Crystal & System & Functional & Remark & Ionization energy [eV] \\
\hline
GeSSe & freestanding sheet & HSEsol & doubtful & 6.6 \\
HfSn$_2$S$_5$Se & freestanding sheet & PBE0@PBE & - & 7.0 \\
CrPCl & freestanding sheet & DFT-PBE & doubtful & 6.4 \\
Bi2Se2Te & sheet, +0.75% biaxial strain in its plane & PBE+D3(BJ) & - & 5.9 \\
BiSb$_3$S$_6$ & freestanding sheet, under an in-plane biaxial strain of -0.8% & DFT (LDA) & - & 5.9 \\
InI (indium(I) iodide) & freestanding sheet & DFT (LDA) & - & 4.8 \\
ScCl$_3$ (scandium chloride) & freestanding sheet & revPBE & - & 8.1 \\
P2O3 & sheet & DFT (r2SCAN) & - & 6.6 \\
SnSSe & freestanding sheet, under an in-plane biaxial strain of +3% & DFT-PBE & - & 6.2 \\
Mo$_3$WS$_4$Se$_4$ & freestanding sheet & hybrid DFT (HSE06) & doubtful & 5.6 \\
W$_2$MoS$_5$Se & freestanding sheet & WC & doubtful & 5.9 \\
Hf$_2$ZrS$_6$ & freestanding sheet, under an in-plane biaxial strain of +1% & rev-vdW-DF2 & - & 6.6 \\
CrCl$_3$ (chromium(III) chloride) & freestanding sheet, under an in-plane biaxial strain of -1.5% & hybrid DFT (HSE06) & - & 8.2 \\
SnO$_2$ (tin dioxide) & freestanding sheet & HSE03 & - & 9.4 \\
GaAsP$_2$ & freestanding sheet, +1.5% uniaxial strain along the shortest lattice vector, other dimensions fixed & WC & doubtful & 5.6 \\
BiSbSe$_3$ & freestanding sheet, under an in-plane biaxial strain of +0.75% & DFT-PBEsol & doubtful & 5.7 \\
BiBr$_3$ (bismuth bromide) & freestanding sheet & PBE+D3 & - & 7.3 \\
Zr$_2$S$_3$Se & freestanding sheet, under an in-plane biaxial strain of +1.6% & DFT-PBEsol & - & 6.7 \\
BiSbSeTe2 & sheet & PW91 & doubtful & 5.8 \\
SnS$_2$ (tin disulfide) & freestanding sheet & DFT-PBE & - & 6.8 \\
GeS (germanium monosulfide) & freestanding sheet, under an in-plane biaxial strain of +1.2% & DFT-PBEsol & - & 4.8 \\
SnGeSe$_4$ & freestanding sheet, under an in-plane biaxial strain of -2.4% & SCAN & - & 5.7 \\
MoTe$_2$ (molybdenum ditelluride) & freestanding sheet & DFT (r2SCAN) & - & 5.1 \\
InGaTe$_2$ & freestanding sheet & DFT-PBE & doubtful & 5.4 \\